Calculated properties

NbN (101̄0) (P6̄m2)/TbPO₄ (100) (I4₁/amd) by r²SCAN+rVV10 (remark: this method failed a lab check: work of separation) -> ideal work of separation (W_sep) 0.677 J m⁻²
InSe (0001) (P6₃/mmc)/Al₄C₃ (0001) (R3̄m) by r²SCAN+rVV10 -> ideal work of separation (W_sep) 0.325 J m⁻², shortest interatomic distance across the interface 3.16 angstrom, potential step due to the interface dipole 0.0995 eV
Pm-3m TbHg(110) on Ia-3 Pr2O3(110) by r²SCAN+rVV10 (remark: this method failed a lab check: work of separation) -> ideal work of separation (W_sep) 1.63 J m⁻²
YSi (111) (Cmcm)/Cu (111) (Fm3̄m), lattice match 2 by r²SCAN+rVV10 -> ideal work of separation (W_sep) 2.46 J m⁻², shortest interatomic distance across the interface 2.30 angstrom, contact potential difference Φ(YSi) − Φ(Cu) -1.29 eV